We ran LDA on Cd₃Pr [R3̄m, No. 166] (+2% biaxial strain in the (0001) plane, other dimensions held) and found that its computed band gap is 0.00 eV.
We ran LDA on Ga₂AlP₃ [Cc, No. 9] (remark: doubtful: it includes the strain energy of another functional's geometry) and found that its energy relative to the Imm2 order is -0.011 meV/atom.
We ran HSE06 on TaSbO₅ [I4mm, No. 107] (at 20 GPa) and found that its computed band gap is 2.96 eV.
We ran PBE on Al₄HfC₄ [P3̄m1, No. 164] (on the lattice of Al4TiC4) and found that its mean distance to the nearest neighbour is 2.014 Å and its mean distance from the Hf site to its 6 nearest neighbours is 2.328 Å.
We ran PBEsol on L12 Ni₃Ge (on the lattice of Ni3Mn) and found that its mean Fermi velocity is 1.652 10⁵ m/s and its largest spin moment on one atom is 0.000 μB.
We ran PBE+SOC on In5NAs4 [Cm] (remark: doubtful: so small a gap may close between the k-points) and found that its computed band gap is 0.03 eV.
When Y₂CoTiO₆ [P4/mmm, No. 123] is calculated with MACE-MPA-0 (machine-learned potential), the lowest optical phonon at the zone centre (negative if imaginary) is -148.8 cm⁻¹.
We ran LDA on CdHgSeTe [Pmm2, No. 25] and found that its lowest optical phonon at the zone centre (negative if imaginary) is 25.40 cm⁻¹.
When Si₂CGe [R3m, No. 160] is calculated with PBE, the volume is 16.2 Å³/atom.
We ran PBE on PtGe [P213] (remark: without LO-TO splitting) and found that its highest zone-center phonon is 180 cm-1.
We ran PBE on InTaC₂ [P6₃mc, No. 186] (remark: without LO-TO splitting) and found that its highest zone-center phonon is 849 cm-1.
We ran PBEsol on ordered Ga₀.₅Al₀.₅N [R3̄m, No. 166] (-2% biaxial strain in the (0001) plane) (remark: without LO-TO splitting) and found that its highest zone-center phonon is 711 cm-1.